Computed values

compound & space group & functional & volumetric mass density [g cm⁻³] & density of states at the Fermi energy [per eV per atom] \\
\hline
VNiP & No. 129 & DFT (PBEsol) & 6.81 & 0.60 \\